First-principles data

We ran PET-OMat-S (machine-learned potential) on WMo3N2 (space group Imm2) (-1.6% biaxial strain in the (100) plane) and found that its total energy per atom referenced to zero strain is 13.54 meV atom⁻¹ and its mean in-plane stress σ$_{∥}$ (positive = tensile) is -11.52 GPa.

When Cd$_{3}$HgSe$_{2}$Te$_{2}$ (space group #25) (-1% (001) biaxial strain) is calculated with MACE-MPA-0 (machine-learned potential), the total energy per atom referenced to zero strain is 0.759 meV atom⁻¹ and the mean in-plane stress σ$_{∥}$ (positive = tensile) is -0.365 GPa.

We ran GFN1-xTB (tight binding) on a sheet of ZrTiSe4 (+2% biaxial strain in its plane) and found that its total energy per atom referenced to zero strain is 4.025 meV atom⁻¹ and its average in-plane stress σ$_{2D}$ (+ tensile, − compressive) is 0.846 N/m.

We ran PET-MAD-S 1.6 (machine-learned potential) on HfZr4C2N3 (space group Cm) (-0.8% biaxial strain in the (001) plane) and found that its total energy per atom referenced to zero strain is 2.386 meV atom⁻¹ and its mean in-plane stress σ$_{∥}$ (positive = tensile) is -3.900 GPa.

When Fe$_{3}$P$_{2}$O$_{10}$ (space group #12) (+1% [100] uniaxial strain) is calculated with MACE-MPA-0 (machine-learned potential), the total energy per atom referenced to zero strain is 0.459 meV atom⁻¹ and the applied uniaxial stress (σ > 0 for tension) is 1.228 GPa.

When a sheet of MoS2 (-0.5% uniaxial strain along a shortest lattice vector) is calculated with MACE-MPA-0 (machine-learned potential), the total energy per atom referenced to zero strain is 0.343 meV atom⁻¹ and the in-plane uniaxial stress (+ tensile, − compressive) is -0.738 N/m.

When Sn$_{3}$Ge$_{2}$Si (space group #8) (-2.4% [100] uniaxial strain) is calculated with GFN1-xTB (tight binding), the total energy per atom referenced to zero strain is 3.634 meV atom⁻¹ and the applied uniaxial stress (σ > 0 for tension) is -1.695 GPa.

We ran DFT-PBE on Ge$_{2}$ZrTiO$_{8}$ (space group #3) (+0.75% (001) biaxial strain) and found that its total energy per atom referenced to zero strain is 0.882 meV atom⁻¹ and its mean in-plane stress σ$_{∥}$ (positive = tensile) is 1.651 GPa.

We ran PET-MAD-S 1.6 (machine-learned potential) on ZrTiO4 (space group Cmmm) (+2% biaxial strain in the (001) plane) and found that its total energy per atom referenced to zero strain is 10.04 meV atom⁻¹ and its mean in-plane stress σ$_{∥}$ (positive = tensile) is 6.704 GPa.

We ran PET-OMAD-S (machine-learned potential) on Ta$_{2}$O$_{5}$ (space group #65) (+1% [010] uniaxial strain) and found that its total energy per atom referenced to zero strain is 1.064 meV atom⁻¹ and its applied uniaxial stress (σ > 0 for tension) is 2.470 GPa.

When KCaCO3F (space group P-6m2) (-1% biaxial strain in the (0001) plane) is calculated with PET-MAD-S 1.6 (machine-learned potential), the total energy per atom referenced to zero strain is 1.227 meV atom⁻¹ and the mean in-plane stress σ$_{∥}$ (positive = tensile) is -1.423 GPa.

We ran EAM (force field) on hcp Ru (-1.2% (11$\bar{2}$0) biaxial strain) and found that its total energy per atom referenced to zero strain is 9.208 meV atom⁻¹ and its mean in-plane stress σ$_{∥}$ (positive = tensile) is -9.439 GPa.

We ran GFN1-xTB (tight binding) on Co$_{2}$NiSi$_{6}$ (space group #164) ([1$\bar{1}$00]–[11$\bar{2}$0] shear strain: +3.6%) and found that its total energy per atom referenced to zero strain is 2.409 meV atom⁻¹ and its τ is 1.512 GPa.

When VPt$_{3}$ (space group #221) (-1.5% (111) biaxial strain) is calculated with MEAM (force field), the total energy per atom referenced to zero strain is 9.134 meV atom⁻¹ and the mean in-plane stress σ$_{∥}$ (positive = tensile) is -7.112 GPa.

We ran PET-OMat-S (machine-learned potential) on MnFeSe2 (space group P-3m1) (-2.4% uniaxial strain along [0001], other dimensions held) and found that its total energy per atom referenced to zero strain is 5.969 meV atom⁻¹ and its applied uniaxial stress (σ > 0 for tension) is -4.898 GPa.

We ran DFT-r2SCAN on Ge$_{5}$Si$_{3}$ (space group #156) (+1.5% (0001) biaxial strain) and found that its total energy per atom referenced to zero strain is 6.092 meV atom⁻¹ and its mean in-plane stress σ$_{∥}$ (positive = tensile) is 2.918 GPa.